{"formula": "triclinic La3Ru7", "sg": "P-1, #2", "xc": "r2SCAN", "average volume per atom [A^3/atom]": 19.7}